Computed values

- P2 Pr3 Se1(10-12) slab (P-3m1): the study of adsorption in HSE06 (starting from r2SCAN's structures) adsorption energy E_ads of H at the HSE06 level 0.53 eV